DFT results

Formula; System; Theory; Result
antipolar orthorhombic (Pbca) ZrO2 with Ce on 6.25% of the cation sites, with the dopants filling adjacent cation planes in turn, normal to the polar phase's c axis; stress-free, Zr30Ce2O64 cell; r2SCAN+rVV10; "average Bader charge of Ce 2.41 e; average Bader charge of Zr 2.69 e; average Bader charge of O -1.34 e"
Hf₀.₅Zr₀.₅O₂ in the tetragonal P42/nmc phase with 6.25% cerium substitution on the cation sublattice; -1% biaxial strain relative to the polar phase's (111) plane, lowest-energy orientation for this phase, one Hf₁₅Zr₁₅Ce₂O₆₄ SQS cell; r2SCAN+rVV10; "average Bader charge of Ce 2.42 e; average Bader charge of Hf 2.74 e; average Bader charge of Zr 2.70 e; average Bader charge of O -1.35 e"
ZrO₂ in the monoclinic P21/c phase with Ce on 12.5% of cation sites, the dopants occupying adjacent cation planes in turn, planes perpendicular to the polar-phase b axis; Zr₂₈Ce₄O₆₄ supercell, zero stress; r2SCAN+rVV10; "average Bader charge of Ce 2.40 e; average Bader charge of Zr 2.68 e; average Bader charge of O -1.32 e"
antipolar orthorhombic (Pbca) HfO₂ doped with 6.25 cat.% Ce; -2% biaxial strain relative to the polar phase's (001) plane, lowest-energy orientation for this phase, one Hf₃₀Ce₂O₆₄ SQS cell; r2SCAN+rVV10; "average Bader charge of Ce 2.41 e; average Bader charge of Hf 2.73 e; average Bader charge of O -1.35 e"